rev-vdW-DF2 gives solid Ga(C8H20N3)Cl2 (C8H20N3 has SMILES CN(C)CC[N-]CCN(C)C) (molecular crystal, sp. gr. P21/c, Z_prim = 4, one ordered configuration of the disordered crystal) a mean distance between bonded gallium and chlorine atoms of 2.249 Å, a mean distance between bonded gallium and nitrogen atoms of 2.111 Å, a shortest intermolecular H···H distance of 2.08 Å, a smallest intermolecular C–H separation of 2.69 Å and a smallest intermolecular Cl–H separation of 2.76 Å.

rev-vdW-DF2 gives solid Ga(thf)Cl3 (crystal of discrete molecules packed in P21/m, 2 f.u. in the primitive cell) a mean distance between bonded gallium and chlorine atoms of 2.166 Å, a mean distance between bonded gallium and oxygen atoms of 1.968 Å, a smallest intermolecular Cl–H separation of 2.83 Å, a smallest intermolecular Cl–O separation of 3.18 Å, a smallest intermolecular C–H separation of 3.09 Å and a smallest intermolecular Ga–C separation of 3.99 Å.